Compound  Symmetry  Theory  Remark  V/N [A^3/atom]
orthorhombic Pb₃Si  Pmma, No. 51  PBEsol  -  35.2
monoclinic Cs₄AuI₂Cl  P2/m, No. 10  r2SCAN  -  51.8
EuCo2Ge2  I4/mmm  HSEsol  -  16.1
TaCoGe  P63mc  HSE12s+SOC  -  14.1
tetragonal BaSr₂Hf₃O₉  P4/mmm, No. 123  PBEsol  -  14.0
AuAl  P63/mmc  r2SCAN  -  18.3
trigonal Hg₂Zn₄Se₃Te₃  P3m1, No. 156  Stillinger-Weber (force field)  -  27.1
Hf2PdTe6  R-3  PET-OMAD-S (machine-learned potential)  -  27.9
monoclinic CsNaGe₂F₆  Pm, No. 6  LDA  -  20.2
tetragonal LaAgAlSi₂  I4mm, No. 107  PBEsol  -  19.5
tetragonal CaNiGa₆  P4/mmm, No. 123  r2SCAN  -  17.6
cubic CrFeCoSi  F-43m, No. 216  r2SCAN  doubtful  11.3
rhombohedral Sb₂S₂Se  R-3m, No. 166  optB86b-vdW  -  25.2
tetragonal HfVO₄  I4₁md, No. 109  HSE06  -  11.2
rhombohedral Ag₃O₂  R-3m, No. 166  SevenNet-l3i5 (machine-learned potential)  -  18.3
orthorhombic WAlSe₂S₂  Cmmm, No. 65  SevenNet-l3i5 (machine-learned potential)  -  21.0